Computed values

Q: What does r2SCAN+U give for a (10$\bar{1}$1)-oriented huntite-type lanthanum iron borate surface (terminated by O over O and Fe, from the bulk band edges)?
A: The IP is 7.27 eV.

Q: What does HSE06 give for the (010) surface of YPSe3S (P-1) (ending in half a plane of S over Y, from the bulk band edges)?
A: The IP is 6.58 eV.

Q: What does HSE06 give for a (010)-oriented BaSbF$_{5}$ surface (No. 57) (terminated by 2 F over Sb, from the bulk band edges)?
A: The IP is 7.78 eV.

Q: What does HSE06 give for a (11$\bar{2}$2)-oriented SrSiTeO$_{6}$ surface (No. 149) (terminated by O over O, from the bulk band edges)?
A: The IP is 8.39 eV.

Q: What does HSE06 give for a (001)-oriented Ti$_{3}$TaO$_{8}$ surface (No. 3) (terminated by 2 O over Ti and Ta, from the bulk band edges)?
A: The IP is 5.31 eV.

Task: estimate the r2SCAN result for the (02-21) surface of Ba6SrZr(BO3)6 (R-3) (ending in 2 O over B, from the bulk band edges).
Answer: IP 5.82 eV

Q: What does r2SCAN give for a (01$\bar{1}$)-oriented calcium metagermanate wollastonite surface (No. 2) (terminated by O over O and O, from the bulk band edges)?
A: The IP is 7.52 eV.

Q: What does r2SCAN give for the (110) surface of AuPO4 (C2/c) (ending in half a plane of Au over 2 O, from the bulk band edges)?
A: The IP is 8.40 eV.